Calculated properties

[PBE0] alpha-Al2O3 [R-3c], interstitial H: ε(−1/+1) − Ev = 5.87 eV
[r2SCAN with HSE06 band edges] Bi4CaO9 [P2/c], hydrogen interstitial defect (H(i)), in equilibrium with the competing phases the host would decompose into (remark: further charges may be stable): energy of defect formation with the Fermi level at the gap centre = 0.12 eV
[HSE] Mn3Ni2O8 [C2/m], (110)-oriented surface, top layer O, then O and Ni, from the bulk band edges: ionisation energy = 7.50 eV
[r2SCAN with HSE06 band edges] ordered Sc0.125Al0.875N [Cm], aluminum vacancy (VAl), 2a site (0.51, 0, 0.01), most favorable growth conditions for the defect (remark: further charges may be stable): defect formation energy at the valence band maximum (q = +3) = 3.59 eV, defect formation energy at the valence band maximum (q = +2) = 4.76 eV, defect formation energy at the valence band maximum (q = +1) = 6.21 eV, defect formation energy at the valence band maximum (q = 0) = 7.46 eV, defect formation energy at the valence band maximum (q = -1) = 8.98 eV, defect formation energy at the valence band maximum (q = -2) = 11.34 eV
[r2SCAN on a learned potential's paths] Al6Ca4O13 [I-43m], calcium diffusion via vacancies, ion charge: 2, path: the easiest: diffusion barrier = 1.83 eV
[r²SCAN] Ta5N6 [P63/mcm], isolated Rh solute atom (remark: it replaces Ta; with a chemical potential of -1.7 eV for the replaced atom): solution energy relative to the elemental solute = 1.14 eV
[r2SCAN with HSE06 band edges] Ga4CdAs4Se [R3m], selenium on the arsenic site (SeAs), position 3a, x/a = 0, y/b = 0, z/c = 0.05: ε(0/+1) − Ev = 1.11 eV, donor ionization energy (0/+1) = 0.00 eV
[HSE] Al2BiSb [I-42d], Sb vacancy (remark: further charges may be stable): ε(−1/+1) − Ev = 0.48 eV, Ec − ε(−1/+1) = 0.78 eV, ε(−3/−1) − Ev = 1.22 eV, Ec − ε(−3/−1) = 0.04 eV